When 2H-stannic sulfide (-0.5% equibiaxial strain in (0001)) is calculated with PBE+D3, the volume is 23.2 Å³ per atom.
Measurements on TiAl3 (I4/mmm) find a resistivity of 20 μΩ cm (film, approximate value). We ran GGA-PBEsol on D022 titanium trialuminide (-0.8% uniaxial strain parallel to [001]) and found that its min. optical phonon freq. at Γ (imag. as negative) is 206.0 1/cm, its phonon-induced electrical resistivity parallel to the basal plane at 300 K is 9.930 uOhm cm, its phonon-limited electrical resistivity ρc at 300 K is 10.50 uOhm cm, its e-ph coupling constant is 0.163 and its electronic MFP λe (T = 300 K) is 15.06 nm.
We ran LDA on tetragonal LuNiBC (space group P4/nmm, No. 129) and found that its E_form is -0.61 eV per atom.
When tetragonal Ru2TiAl (space group P4/mmm, No. 123) is calculated with RPBE (remark: doubtful: it includes the strain energy of another functional's geometry), the mixing energy relative to RuAl and RuTi in the Pm-3m structure is -43.08 meV per atom.